- germanium (110), monolayer hydrogen-terminated (one H per top Ge atom), after 0.7 H per nm² are replaced by chlorine, reaction H(surface) + HCl(g) → Cl(surface) + H2(g), 1.36 nm² cell: RPBE//r2SCAN+rVV10 (remark: r2SCAN+rVV10 missed its lab check on metals) average reaction energy from zero to this coverage -0.52 eV
- I-covered Si(100) at 5.1 I atoms/nm², starting from the clean p(2×2) buckled-dimer surface, reaction I(g) → I(surface), 1.18 nm² cell: rev-vdW-DF2//r2SCAN+rVV10 (remark: r2SCAN+rVV10 missed its lab check on metals) average reaction energy from zero to this coverage -2.93 eV